First-principles data

| compound | symmetry | system | functional | remark | E$_{surf}$ [J/m^2] |
|---|---|---|---|---|---|
| SrPdTe | I41md | (110) surface, 14.1 Å film | DFT (PBEsol) | - | 0.59 |
| Ti$_3$Cu$_2$Al$_4$(010) surface | C2/m | 8.5 Å slab | HISS | doubtful: it includes the strain energy of another functional's geometry | 1.89 |
| WMn2Si | Fm-3m | (110) surface, 10.1 Å film | DFT (PBEsol) | - | 3.02 |
| pyrite-type GeN2 | Pa-3 | (001) surface, 4.7 Å film | HSE06 hybrid DFT | - | 1.75 |
| CeRuSi$_3$(100) surface | I4mm | 6.2 Å slab | DFT (PBEsol) | - | 1.62 |
| YScAgCu | P4mm | (110) surface, 4.8 Å film | PET-OMat-S (machine-learned potential) | - | 0.91 |
| MgAg5Ga6 | C2/m | (010) surface, 8.8 Å film | r2SCAN meta-GGA | - | 0.72 |
| Rh$_4$Cu(110) surface | I4/m | 12.6 Å slab | HSE06 hybrid DFT | doubtful: it includes the strain energy of another functional's geometry | 2.58 |
| AgAl$_3$(100) surface | P4/nmm | 10.1 Å slab | EAM (force field) | - | 1.08 |
| Ru2Ni | Cmcm | (001) surface, 4.2 Å film | DFT (PBEsol) | - | 2.67 |
| HfMoSb$_4$(010) surface | Cm | 7.2 Å slab | HSE06 hybrid DFT | doubtful: it includes the strain energy of another functional's geometry | 1.32 |
| Nb3N | Pnma | (100) surface, 5.5 Å film | PET-MAD-S 1.6 (machine-learned potential) | - | 2.39 |
| MgLu$_2$Ge$_2$(100) surface | P4/mbm | 7.1 Å slab | r2SCAN meta-GGA | - | 1.51 |
| Co$_2$MoSi$_3$(11-20) surface | R3m | 9.5 Å slab | optB86b-vdW | doubtful: it includes the strain energy of another functional's geometry | 2.44 |
| IrBiP(001) surface | P2$_1$/c | 8.8 Å slab | mBEEF | doubtful: it includes the strain energy of another functional's geometry | 1.17 |
| Mg$_3$Y$_3$CuGe$_2$(10-10) surface | P-62m | 18.6 Å slab | r²SCAN+D3(BJ) | - | 1.52 |